With r²SCAN+rVV10, we obtain for C5H3O5N3 in Pna21 a calculated density of 1.95 g/cm³, an energy relative to the most stable decomposition products of 563 meV per atom and a cohesion energy of 4.87 eV atom⁻¹. With r2SCAN, we obtain for Co1 Ge2 Mg1 O6 in C2/c a calculated density of 4.93 g/cm³, an energy relative to the most stable decomposition products of 19 meV per atom and a cohesion energy of 5.03 eV atom⁻¹. Calculations on potassium pyrovanadate in C2/m with r2SCAN yield a calculated density of 2.72 g/cm³, an energy relative to the most stable decomposition products of -9 meV per atom and a cohesion energy of 4.98 eV atom⁻¹. With r2SCAN, we obtain for L-Mg2NF a calculated density of 3.10 g/cm³, an energy relative to the most stable decomposition products of 4 meV per atom and a cohesion energy of 4.29 eV atom⁻¹. Experimentally, Mg2NF (I41/amd) has a density of 3.07 g/cm³ (tetragonal, X-ray density, powder X-ray diffraction).